NH2 adsorbed on N-terminated ε-TaN(10-11)
functional: rev-vdW-DF2
shortest bond from adsorbate N to surface Ta: 2.16 Å
longest N-H bond length within the adsorbate: 1.03 Å